Computed values

formula	case	theory	remark	O K-edge XANES onset energy at σ = 0.25 Mb [eV]	O K-edge XAS centroid (528–548 eV) [eV]	O K-edge NEXAFS peak position (1st of 2) [eV]	O K-edge absorption peak energy (2nd of 2 peaks) [eV]
amorphous In-Zn-O with In:Zn = 1:2	O atom (neighbours Zn at 1.90 Å (which has 4 O), Zn at 1.91 Å (4 O), Zn at 1.92 Å (4 O); 2.16 Å from the defect) at an O vacancy (charge 0; the missing O was bonded to 2 In and 2 Zn; nearest metals Zn at 2.1 Å, Zn at 2.2 Å, In at 2.3 Å, In at 2.6 Å and Zn at 3.3 Å), 1 eV broadening, energy scale calibrated to ZnO's measured peak	r²SCAN with half a core hole	such values missed their lab check; a learned potential made the glass	531.02	538.76	535.9	542.1